Computed values

DD-r2SCAN gives the complex formed by As at the Si position and a H interstitial defect (As$_{\mathrm{Si}}$–H$_{\mathrm{i}}$) in quartz (SiO$_2$) (space group P3$_2$21, no. 154) (M$_{tot}$ = 0 μ_B at q = 0, M$_{tot}$ = 1 μ_B at q = -1) (remark: it has rearranged away from the named sites; one charge is never the lowest (negative U); one vibration describes it poorly; such values missed their lab check) a Huang Rhys factor (charge 0, from the geometry of charge -1) of 98, an effective phonon energy (charge 0, along the 0/-1 configuration coordinate) of 29 meV, an effective phonon energy (charge -1, along the 0/-1 configuration coordinate) of 27 meV and an emission width at 0 K (hole capture at charge -1) of 0.59 eV.
DFT (r2SCAN) predicts that interstitial B in monoclinic HfO2 (space group P21/c) (net spin 1 μB at charge 0 and 0 μB at charge -1) (remark: one charge is never the lowest (negative U); one vibration describes it poorly; such values missed their lab check) has a Huang Rhys factor (charge 0, from the geometry of charge -1) of 25, an effective phonon energy (charge 0, along the 0/-1 configuration coordinate) of 51 meV, a Huang Rhys factor (charge -1, from the geometry of charge 0) of 31 and an effective phonon energy (charge -1, along the 0/-1 configuration coordinate) of 28 meV.